Calculated properties

r²SCAN gives La substituting for Ca in Ca2Ni4InSb3 (C222) (1 in 6) a ΔE_sub of -0.92 eV.

HISS predicts that W9Nb3S16Cl2Te6 (No. 8) (pair in the far arrangement) (remark: doubtful: it includes the strain energy of another functional's geometry) has a binding energy Eb of the defect pair (negative for attraction) of -1.162 eV.